Computed values

HSE06-D3(BJ)//r2SCAN+rVV10 gives the reaction O-H* + TiCp(NMe2)3 → O-Ti(C5H5)(NMe2)2* + HNMe2 (first ligand exchange) on hydroxylated α-Al2O3(0001), with 15.3 bridging OH per nm² (1.37 nm² cell) (remark: not checked against measurements; other bonds change too) a reaction energy with reactants and products at infinite separation of -0.39 eV.
RPBE//r2SCAN+rVV10 predicts that the etch step (*Si)SiF3 → *SiF + SiF2(g) (SiF2 leaving; once the site has reacted with 2 HF) on Si(110) with a monolayer of H (one on each outermost Si atom) (1.25 nm² supercell) (remark: r2SCAN+rVV10 missed its lab check on desorption; may include the relief of strain in an etched pit) has a net energy change of the reaction ending in isolated products of -0.28 eV and an E_des of the gaseous product of -0.10 eV.